Simulation summary

* BeS3Zn2 (No. 156), under 1 GPa: hybrid DFT (HSE06) computed lowest direct band-gap energy E_dir 4.022 eV
* Al5P4Sb (No. 44), at the lattice parameters of Ga5P4Sb: M06-SX computed lowest direct band-gap energy E_dir 1.135 eV